Computed values

Calculations on C_B in c-boron nitride (charge +1, atom: B with 4 N at 1.55 to 1.60 Å, 2.6 Å from the defect) with DFT-r2SCAN yield a B Bader charge q (ground state) of 2.20 e and a defect-induced change in the Bader charge on boron of 0.01 e.
With r2SCAN on r2SCAN+rVV10 geometries, we obtain for a B atom (in BF2; bonded to 2 F, and to O of the surface) of reacted BF3 (split into BF2 (on O) and F (on Si)) on dehydrated amorphous SiO₂ with strained, exposed Si sites and 1.4 free OH/nm² (coverage 0.69 per nm²) (remark: one small patch, and a learned potential made the glass; the surface is metastable, as it has a lower form; other products may be lower) a ground-state q_Bader(B) of 2.43 e, a net Bader charge of the core-ionized boron atom, core-hole charge included of 2.36 e and a number of electrons gained by the adsorbate on core-hole formation from Bader analysis, which overestimates the charge transfer of 0.52.